ordered LiGaS$_{1.5}$Se$_{0.5}$ (space group C2), +2.25% shear, axes [001] and [010] by hybrid DFT (HSE06) → theoretical band gap 3.91 eV
wurtzite BeO (space group P6$_3$mc), +4.5% shear, axes [1$\bar{1}$00] and [11$\bar{2}$0] by DFT (PBEsol) → theoretical band gap 7.35 eV [expt.: unstrained BeO (P63mc): band gap = 10.6 eV]
AgPbBr$_3$ (space group Pm), +1.2% (001) biaxial strain by sX-LDA → theoretical band gap 3.22 eV
ScBr$_3$ (space group Pm$\bar{3}$m) by r2SCAN+D3(BJ) → theoretical band gap 2.27 eV [expt.: ScBr3 (R-3): optical gap = 3.5 eV (p to d band edge, approximate, optical absorption)]